Computed values

crystal  space group  system  functional  length of lattice vector a [Å]  cell parameter along the b axis [Å]  lattice constant c [Å]  mass density [g/cm3]  average nearest-neighbor distance [Å]  minimum distance from S to its nearest neighbors [Å]  measured
orthorhombic MnS (manganese(II) sulfide)  Cmc2_1  -0.75% [100] uniaxial strain  GGA-PBEsol  3.791  6.427  6.348  3.736  2.316  2.316  unstrained MnS (alabandite, Fm-3m): density 4.05 g/cm³ (calculated from X-ray cell)